With r2SCAN+SOC, we obtain for Se8TeW3 [No. 166] (remark: doubtful: it includes the strain energy of another functional's geometry) a formation energy from the elements of -0.1 eV/atom.
With DFT-PBEsol, we obtain for Br6HfRb2 [No. 225] a formation energy from the elements of -1.8 eV/atom.
Calculations on AgBaLaS2Se [No. 63] with PET-MAD-S 1.6 (machine-learned potential) yield a lowest zone-centre optic mode frequency (negative when imaginary) of 35.64 cm⁻¹.
With DFT (r2SCAN), we obtain for TeZn a static relative permittivity of 11. In the lab, it shows a static permittivity of 10.1 (300 K).
With hybrid DFT (HSE06), we obtain for Pd3Si8Ti [No. 221] a calculated bandgap energy of 0.0 eV.
Calculations on Zr2FeIn [P4/mmm] with hybrid DFT (HSE06) (remark: doubtful: it relaxed to a cell whose proportions differ from the given one's by over 8%) yield an atomic volume of 20 Å^3/atom.
With MACE-MPA-0 (machine-learned potential), we obtain for TiCu4ZnAl2 [P4/mmm] a formation energy from the elements of -0.2 eV/atom.
Calculations on CuPtTi [No. 187] with r2SCAN+SOC yield a formation energy from the elements of -0.5 eV/atom.
Calculations on F2O6P2Zr [No. 164] with TASK (remark: doubtful) yield an effective mass of electrons of 1.25 m0.
With DFT (r2SCAN), we obtain for Zr4PdZn [Cmmm] a calculated bandgap energy of 0.0 eV.
Calculations on Zr3Cu3SiGe2 [P-62m] with optPBE-vdW yield a calculated bandgap energy of 0.0 eV.
Calculations on Ge4SSeTe2 [R3m] with DFT-PBEsol (remark: without LO-TO splitting) yield a maximum zone-center phonon frequency (no LO-TO splitting) of 224 cm⁻¹.